Computed values

DFT-PBEsol run on SnSi3O8 (space group P3, no. 143) (remark: doubtful) finished: reciprocal of the direction-averaged inverse hole effective mass = 2.374 mₑ